Simulation summary

Crystal	Space group	Method	Result
Y2Ag7Al3	P2/m	r2SCAN	mean Bader basin volume (Y) 17.2 Å³; mean Bader basin volume (Ag) 22.0 Å³; mean Bader basin volume (Al) 14.2 Å³
palladium monotelluride (PdTe)	R-3m	r2SCAN+rVV10	permittivity at 633 nm (ε1) -17; permittivity at 633 nm (ε2) 12
BaPdZnGa2	I-4m2	r2SCAN	energy of formation -0.5 eV/atom
La2Au4InGe3	P-4m2	r2SCAN	interband ε2 (0.5 eV) 55; interband ε2 (0.75 eV) 31; interband ε2 (1 eV) 22; interband ε2 (1.25 eV) 20; interband ε2 (1.5 eV) 22; interband ε2 (2 eV) 21
BaSnSi2O6	Cmcm	r2SCAN	elastic constant (C44) 37.6 GPa; elastic constant (C55) 37.1 GPa; elastic constant (C66) 23.5 GPa
Hf4Rh2In5	P2/m	r2SCAN	reflectance (450 nm) 51 %; reflectance (550 nm) 53 %; reflectance (633 nm) 58 %; reflectance (650 nm) 58 %
La6SbP2Se3	C2/m	r2SCAN+rVV10	unscreened plasma energy of free electrons 3.31 eV; least unscreened plasma energy over polarisations 2.87 eV; lowest plasmon 1.45 eV; width of clear window above plasmon 0.24 eV; sunlight absorbed by an opaque piece 60 %; daylight through a 10 nm film 63 %
manganese(II) sulfate (MnSO4)	C2/c	r2SCAN+U	electron mass (at 16° from [10−1]) 0.72 m_e; electron mass (along b) 0.78 m_e; electron mass (at 13° from [101]) 0.81 m_e